Computed values

KGdPd4 in F-43m
functional: r2SCAN
max. atomic moment: 7.11 Bohr magnetons
volume magnetization μ_0M: 0.72 T
magnitude of the spin polarization at the Fermi level: 58 %
FM stabilisation energy against the most favourable competing order: 6 meV per magnetic atom

Ba2OsH6 in Fm-3m
functional: G0W0@r²SCAN, before the exciton
one-shot GW bandgap before subtracting the exciton binding energy: 3.49 eV

CoWF6 in C2
functional: r²SCAN+U
magnetic moment per atom: 0.12 μ_B/atom

SiH4 in I-42m
functional: r²SCAN+D3
density: 0.84 g/cm^3
energy above the convex hull of competing phases: 3 meV atom⁻¹

Li8Ag3O8 in Pmm2
functional: PBE
magnetic moment per atom: 0.00 μ_B/atom

SiH2Cl2 in Pbcn
functional: HSE06
theoretical lowest direct bandgap: 7.03 eV

Cs2WS4 in Pm
functional: r²SCAN+rVV10
enthalpy of formation: -1.19 eV atom⁻¹

MnIr2Al4 in I41/amd
functional: r2SCAN
max. atomic moment: 3.49 Bohr magnetons
volume magnetization μ_0M: 0.00 T
magnitude of the spin polarization at the Fermi level: 0.0 %
FM stabilisation energy against the most favourable competing order: -4 meV per magnetic atom